{"formula": "TiS", "sg": "P-6m2, hexagonal", "xc": "HISS+SOC", "calculated band gap [eV]": 0.0}
{"formula": "BaAlCuAs2", "sg": "I-4m2", "xc": "HSE06 hybrid DFT", "ΔHf [eV/atom]": -0.8}
{"formula": "ordered In₀.₈Al₀.₂Sb", "sg": "R3m, rhombohedral", "xc": "DFT (PBEsol)", "lowest zone-center optical phonon frequency (negative if imaginary) [cm⁻¹]": 25.15, "lattice thermal conductivity at room temperature, averaged over x, y and z [W m-1 K-1]": 9.697, "κph(300 K) perpendicular to the c axis [W m-1 K-1]": 10.86, "direction-averaged lattice contribution to the thermal conductivity at room temperature with every element isotopically pure [W m-1 K-1]": 9.754}
{"formula": "AlPt₂Mo₄Nb", "sg": "P-4m2, tetragonal", "case": "keeping the NbMo₄Pt₂Cu lattice", "xc": "HSE06 hybrid DFT", "density of electronic states g(E) within roughly 0.2 eV on either side of the Fermi level [states/eV per atom]": 0.609}